Simulation summary

compound & space group & case & functional & result \\
\hline
MgY$_{2}$Co$_{2}$ & Immm, #71 & at 1.5 gigapascals & DFT (PBEsol) & lowest optical phonon at the zone centre (negative if imaginary) 127.2 cm⁻¹ \\
Al$_{4}$CN$_{2}$O & I$\bar{4}$2m, #121 & - & r2SCAN meta-GGA & lowest optical phonon at the zone centre (negative if imaginary) 317.2 cm⁻¹; mean lattice thermal conductivity at 300 K 90.19 W/(m K); lattice thermal conductivity across the c axis at 300 K 90.74 W/(m K); lattice thermal conductivity along the c axis at 300 K 89.08 W/(m K); mean lattice thermal conductivity at 300 K with a single isotope of each element 90.33 W/(m K) \\
ordered ZrS$_{0.5}$SeTe$_{0.5}$ & P3m1, #156 & - & r2SCAN+D3(BJ) & lowest optical phonon at the zone centre (negative if imaginary) 24.87 cm⁻¹ \\
ScCdNi$_{4}$ & F$\bar{4}$3m, #216 & cell parameters taken from ScMnNi$_{4}$ & DFT (PBEsol) & lowest optical phonon at the zone centre (negative if imaginary) 134.0 cm⁻¹ \\